DFT results

Within HSE06-D3//r2SCAN+rVV10, ZrCl4 on the fluorinated α-Al2O3 (1-102) face with 8.2 on-top F and 8.2 bridging F per square nanometre (adsorbed as the whole molecule, 0.82 per square nanometre) (remark: not checked against measurements; partly dissociated, with a bond stretched by over 18%; the surface is metastable, as it has a lower form; a bond of the surface opens) is found to have an adsorption energy (negative if bound) of -1.94 eV.
GaMe3 adsorbed on bare monoclinic ZrO2(001) (coverage 0.93 per nm², intact) was studied in ωB97M-V//r2SCAN+rVV10 (remark: not checked against measurements; the surface is metastable, as it has a lower form), where its adsorption energy (negative if bound) equals -1.61 eV.
Within HSE06-D3//r2SCAN+rVV10, a freestanding WS2 monolayer with adsorbed BF3 (adsorbed as the whole molecule, 0.72 per square nanometre) (remark: not checked against measurements) is found to have an adsorption energy (negative if bound) of -0.27 eV.
Within RPBE//rev-vdW-DF2, Al(CH3)2Cl adsorbed on Al/Cu-terminated η2-CuAl (001) (b < c < a axis convention) (remark: the same calculation in rev-vdW-DF2 missed its lab check) is found to have an adsorption energy E_ads (negative = bound) of -0.77 eV and a formation energy taking Al(s), CH4(g), HCl(g) and H2(g) as the reference states of -0.52 eV.
Within HSE06-D3//r2SCAN+rVV10, SiH3(NMe2) adsorbed on β-Si3N4(0001) with 6.0 Si-H and 6.0 NH per nm² (adsorbed as the whole molecule, 0.67 per square nanometre) (remark: not checked against measurements) is found to have an adsorption energy (negative if bound) of -0.60 eV.
GeH4 on non-crystalline HfO2 with 6.7 F per nm² (adsorbed as the whole molecule, 0.84 per square nanometre) was studied in HSE06-D3//r2SCAN+rVV10 (remark: not checked against measurements; one small patch, and a learned potential made the glass; the surface is metastable, as it has a lower form), where its adsorption energy (negative if bound) equals -0.59 eV.
Within ωB97M-V//r2SCAN+rVV10, SiH2Cl2 adsorbed on GaN(10-10), with one F on each top Ga and one H on each top N (adsorbed as the whole molecule, 1.01 per square nanometre) (remark: not checked against measurements; at best metastable, as a reacted form is lower in r2SCAN+rVV10) is found to have an adsorption energy (negative if bound) of -0.58 eV.
SiH2(NHtBu)2 adsorbed on bare In0.5Ga0.5As(110) (coverage 0.51 per nm², intact) was studied in RPBE-D3//r2SCAN+rVV10 (remark: the same calculation in r2SCAN+rVV10 missed its lab check; the alloy is an ordered stand-in), where its adsorption energy (negative if bound) equals -0.94 eV.
Within optB88-vdW//rev-vdW-DF2, atomic I adsorbed on Ru(0001) precovered with 9.8 O per nm² (1.02 nm² cell) (remark: the same calculation in rev-vdW-DF2 missed its lab check on clean surfaces) is found to have an adsorption energy E_ads (negative = bound) of -2.86 eV and a ΔΔE_ads vs. clean surface (positive = weaker binding) of 0.75 eV.
Within r2SCAN+rVV10//rev-vdW-DF2, AlCl adsorbed on Al/Rh-terminated RhAl(110) precovered with 7.9 P per nm² (1.01 nm² cell) (remark: the same calculation in rev-vdW-DF2 missed its lab check on clean surfaces; the surface itself rearranges; the layer rearranges into a lower form than its reference; the search may have missed a lower arrangement of the layer) is found to have an adsorption energy E_ads (negative = bound) of -2.63 eV and a ΔΔE_ads vs. clean surface (positive = weaker binding) of 0.93 eV.
Within r2SCAN+rVV10, acetylacetone (enol) adsorbed on Si(111), with one OH on each top Si atom (coverage 0.87 per nm², intact) (remark: not checked against measurements; an idealized termination) is found to have an adsorption energy (negative if bound) of -0.84 eV.
hexafluorobutadiene adsorbed on Si0.5Ge0.5(100)-(2×1), with one Cl on each dimer atom (adsorbed as the whole molecule, 0.82 per square nanometre) was studied in HSE06-D3//r2SCAN+rVV10 (remark: not checked against measurements; one random arrangement of the alloy), where its adsorption energy (negative if bound) equals -0.27 eV.
adsorbed Br atom on the Si-terminated (10-12) surface of TaSi2 carrying 15.7 preadsorbed Si per nm² (in-plane cell area 1.53 nm²) was studied in optB88-vdW//rev-vdW-DF2 (remark: the same calculation in rev-vdW-DF2 missed its lab check on clean surfaces; the surface itself rearranges; the layer rearranges into a lower form than its reference; the layer has a lower arrangement that the search missed; the layer is metastable), where its adsorption energy E_ads (negative = bound) equals -3.24 eV.
SiH4 adsorbed on Co/Si-terminated CoSi(100) precovered with 1.9 (EtCp) per nm² (1.56 nm² cell) was studied in RPBE//rev-vdW-DF2 (remark: the same calculation in rev-vdW-DF2 missed its lab check on clean surfaces; it may split as it lands), where its adsorption energy E_ads (negative = bound) equals -0.53 eV.
AlH2(CH3)/Ni2Al3(10-11) (Al-terminated) was studied in optB88-vdW//rev-vdW-DF2 (remark: the same calculation in rev-vdW-DF2 missed its lab check), where its adsorption energy E_ads (negative = bound) equals -2.28 eV and its formation energy (reference species: Al(s), CH4(g), H2(g)) equals -0.88 eV.
Rh(EtCp)(chd) adsorbed on Rh(211) precovered with 7.9 NH per nm² (1.78 nm² cell, chd: 1,3-cyclohexadiene) was studied in optB88-vdW//rev-vdW-DF2 (remark: the same calculation in rev-vdW-DF2 missed its lab check on clean surfaces), where its adsorption energy E_ads (negative = bound) equals -1.19 eV.